Simulation summary

r2SCAN predicts that a Zn atom (neighbours O at 1.94, 1.95, 1.98 and 2.01 Å; nearest metal Ga at 3.15 Å; 2.33 Å from the defect) at interstitial H (charge 0; as H on metal; nearest metals Zn at 1.8 Å, Zn at 2.3 Å, Ga at 2.5 Å, Ga at 2.9 Å and Ga at 3.1 Å) in amorphous Ga-Zn-O with Ga:Zn = 5:1 (remark: a learned potential made the glass; this form is never the stable one in HSE06) has a l = 0 component of the spin population in the atom's PAW augmentation sphere of -0.003 electrons, a p component of the local spin magnetization in the PAW sphere of -0.002 electrons and a d-orbital spin population in the atom's PAW sphere of 0.008 electrons. ωB97M-V/SMD//B3LYP-D4 gives aqueous hydrolysis of the silicon–nitrogen bond by H2O in silicon nitride modeled as the Si(OH)3-NH2 cluster (associative pathway in pure water, 2 extra explicit H2O) (remark: this method missed its lab check; the change with temperature is unreliable; ωB97M-V's Si-N barriers are far below those from measured etch rates) an effective activation Gibbs energy at 80 °C (maximum rise above the lowest preceding minimum, reactants included) of 70.5 kJ/mol, a log10(k_Eyring/s⁻¹) per bond at 80 °C in pure water of 2.4, an effective activation Gibbs energy at 160 °C (maximum rise above the lowest preceding minimum, reactants included) of 85.6 kJ/mol and a log10(k_Eyring/s⁻¹) per bond at 160 °C in pure water of 2.6. HSE06-D3(BJ)//r2SCAN+rVV10 gives tetrakis(ethylmethylamido)hafnium adsorbed on methylated amorphous SiO2 as a model for SiOCH, with 2.8 Si–CH3 nm⁻² and 1.4 OH nm⁻² (1.45 nm² periodic slab model) (remark: not checked against measurements; one patch of a glass that a learned potential made; the slab may have a lower form) an adsorption energy for molecular (undissociated) adsorption, negative if favorable of -1.19 eV. ωB97M-V//ωB97X-D3(BJ) gives gaseous In(tBu) (name: (tert-butyl)indium) (remark: not checked against measurements) an adiabatic electron affinity (AEA) of 0.27 eV.